[DD-PBE0 on HSE06 geometries] m-ZrO2, point defect Ni_Zr, charge 0, spin 1, about C1 symmetry, nucleus: Zr with 7 O at 2.05 to 2.28 Å, 3.87 Å from the atom with the most spin (remark: hardly checked against measurements for such a metal; a lower, rearranged state exists; the isotropic part is numerically unsure by about 3 MHz; the isotropic part lacks core polarization): isotropic ⁹¹Zr HFCC = 4.47 MHz